First-principles data

| crystal | space group | theory | remark | magnetic moment per atom [μB per atom] |
|---|---|---|---|---|
| Sr4Tc5O15 | R-3m | r²SCAN | - | 0.0 |
| Fe4Co3Al14 | P4/mnc | r²SCAN | the magnetic order is undecided | 0.4 |
| Cu2MoTe5 | P-1 | r2SCAN+rVV10 | - | 0.0 |
| O'3-NaNiO2 | C2/m | r2SCAN+U | - | 0.0 |
| N4 Si1 Sn1 Zn2 | Pmn2_1, No. 31 | r2SCAN+rVV10 | - | 0.0 |
| N2 O3 Ti4 | C2, No. 5 | r²SCAN | - | 0.0 |
| C1 Nb2 S4 Sr3 | P2/m, No. 10 | r²SCAN | - | 0.0 |
| Fe1 Ge1 S2 | P-4, No. 81 | r2SCAN+rVV10 | the magnetic order is undecided | 0.0 |
| BiHg3Se3SBr | P63mc | r2SCAN+rVV10 | - | 0.0 |
| Al1 Fe2 Si1 | P2_1, No. 4 | r²SCAN | - | 0.8 |
| P4 Ru3 | I4_122, No. 98 | r2SCAN+rVV10 | - | 0.0 |
| As1 Fe1 Pd1 | P4/nmm, No. 129 | GGA-PBEsol | - | 0.3 |
| C1 Co7 O24 P6 | P-1, No. 2 | r2SCAN+U | the magnetic order is undecided | 0.1 |
| ZnFeInO4 | C2/m | r2SCAN+U | - | 0.0 |
| ZrAs2O5 | Pbcn | r2SCAN+rVV10 | - | 0.0 |
| InAlHfO5 | P2/m | r2SCAN+rVV10 | - | 0.0 |
| B3 Fe3 Mn2 Ni1 | Fmmm, No. 69 | r²SCAN | the magnetic order is undecided | 0.0 |
| V4Si | R-3c | r²SCAN | - | 0.0 |
| In7 Si2 | P-3m1, No. 164 | r²SCAN | - | 0.0 |
| Au2ScRuO6 | C2 | r²SCAN | - | 0.0 |
| Cu1 N3 Si2 | Cmc2_1, No. 36 | r2SCAN+rVV10 | - | 0.0 |
| Fe1 Hf1 N1 S2 | P321, No. 150 | r2SCAN+rVV10 | - | 0.0 |
| C1 Cu3 La1 O5 | P-1, No. 2 | r2SCAN+rVV10 | - | 0.0 |
| Ge3 In7 | I4/mmm, No. 139 | r²SCAN | - | 0.0 |